At the r2SCAN with half a core hole level, an O atom (neighbours Zn at 1.93 Å (which has 4 O), Zn at 2.05 Å (4 O), In at 2.18 Å (6 O), In at 2.39 Å (6 O); 2.59 Å from the defect) at an O vacancy (charge 0; the missing O was bonded to 1 In, 1 Ga and 2 Zn; nearest metals Ga at 1.5 Å, Zn at 1.8 Å, In at 2.3 Å, Zn at 2.6 Å and Ga at 3.4 Å) in InGaZnO4 (amorphous, quench rate = 270 K/ps) (1 eV broadening, energy scale calibrated to ZnO's measured peak) (remark: not checked against measurements; a learned potential made the glass; the structure isn't a minimum in HSE06; includes a lasting rearrangement of the glass) shows an O K-edge XANES peak height (absolute cross section, peak 1 of 3) of 0.99 Mb, an O K-edge XAS intensity at the top of peak 2 of 3 (as a cross section) of 0.84 Mb and a maximum cross-section of the 3rd of 3 peaks in the O K-edge absorption spectrum of 0.73 Mb.